First-principles data

| compound | space group | case | functional | remark | result |
|---|---|---|---|---|---|
| orthorhombic lithium metagermanate | Cmc2<sub>1</sub> | interstitial H, in the growth environment that most promotes this defect | r²SCAN with HSE06 band edges | - | charge-state +1 formation energy (E<sub>F</sub> at the VB maximum) -2.12 eV; charge-state -1 formation energy (E<sub>F</sub> at the VB maximum) 6.64 eV |
| RbBSe3 | P21/c | As on Se's site, site 4e at 0.44 0.68 0.68, in the growth that favours it most | r²SCAN+rVV10 with HSE06 band edges | - | charge-state +1 formation energy (E<sub>F</sub> at the VB maximum) 0.40 eV; charge-state 0 formation energy (E<sub>F</sub> at the VB maximum) 0.92 eV; charge-state -1 formation energy (E<sub>F</sub> at the VB maximum) 1.80 eV |
| CdZn3Se4 | P-43m | Li on Zn's site, in the growth that favours it most | r²SCAN with HSE06 band edges | further charges may be stable | charge-state +1 formation energy (E<sub>F</sub> at the VB maximum) 1.49 eV; charge-state 0 formation energy (E<sub>F</sub> at the VB maximum) 0.98 eV; charge-state -1 formation energy (E<sub>F</sub> at the VB maximum) 1.13 eV |
| Ca3Ti2O7 | Cmc21 | Ca on Ti's site, in the growth that favours it most | r²SCAN with HSE06 band edges | - | charge-state -1 formation energy (E<sub>F</sub> at the VB maximum) 4.79 eV; charge-state -2 formation energy (E<sub>F</sub> at the VB maximum) 6.09 eV |
| Sr3Ga3SbSi2O14 | P321 | interstitial H, in the growth that favours it most | r²SCAN with HSE06 band edges | - | charge-state +1 formation energy (E<sub>F</sub> at the VB maximum) -2.31 eV; charge-state -1 formation energy (E<sub>F</sub> at the VB maximum) 6.63 eV |
| tetragonal Ag<sub>2</sub>InAlTe<sub>4</sub> | I-4 | vacancy on the Al sublattice, in the growth environment that most promotes this defect | r²SCAN+rVV10 with HSE06 band edges | - | charge-state +3 formation energy (E<sub>F</sub> at the VB maximum) 2.17 eV; charge-state +2 formation energy (E<sub>F</sub> at the VB maximum) 2.10 eV; charge-state +1 formation energy (E<sub>F</sub> at the VB maximum) 1.94 eV; charge-state 0 formation energy (E<sub>F</sub> at the VB maximum) 1.71 eV; charge-state -1 formation energy (E<sub>F</sub> at the VB maximum) 2.17 eV; charge-state -2 formation energy (E<sub>F</sub> at the VB maximum) 2.98 eV |
| Mg3ZnO4 | Pmmm | Mg on Zn's site, in the growth that favours it most | r²SCAN with HSE06 band edges | Its formation energy is below zero at every Fermi level, so either the crystal takes up this defect in bulk, or a competing phase that would limit it isn't listed | charge-state 0 formation energy (E<sub>F</sub> at the VB maximum) -0.29 eV |
| triclinic C<sub>15</sub>H<sub>18</sub>N<sub>2</sub>O<sub>2</sub>S | P-1 | vacancy on the O sublattice, 2i, frac. coords. 0.37 0.4 0.71, atomic μ fixed by the host's decomposition phases | r²SCAN+rVV10 with HSE06 band edges | - | charge-state +1 formation energy (E<sub>F</sub> at the VB maximum) -0.26 eV; charge-state 0 formation energy (E<sub>F</sub> at the VB maximum) 0.09 eV |